mercuric fluoride (#62), uniaxial strain ∥ [100]: +2%; DD-r²SCANH; calculated energy gap 4.06 eV
AuAg3 (#25); HSE06 hybrid DFT; calculated energy gap 0.00 eV
Ta2NbCo6Cu3 (#71); HSE06 hybrid DFT; calculated energy gap 0.00 eV
Ba2SrAu3O6 (#12); GGA-PBEsol; calculated energy gap 0.00 eV
Rb2ThAu2Se4 (#12), at the lattice parameters of Rb2ThAu2Te4; mTASK; calculated energy gap 2.09 eV
Rb2BiIO6 (Fm-3m), on the lattice of K2BiIO6; PBEsol+D3(BJ); calculated energy gap 1.38 eV
AgPdAu6 (#139); r2SCAN meta-GGA; calculated energy gap 0.00 eV
AgCuGa2Te2S2 (#5); HSE06 hybrid DFT; calculated energy gap 1.05 eV
Cu2CdSnTe4 (#121); HSE06 hybrid DFT; calculated energy gap 0.66 eV
Cd2SSe (#160); r2SCAN meta-GGA; calculated energy gap 1.14 eV
AuAsO2 (#11); GGA-PBEsol; calculated energy gap 1.33 eV
TaV (#129), superlattice with a 4 + 4 repeat; LDA+SOC; calculated energy gap 0.00 eV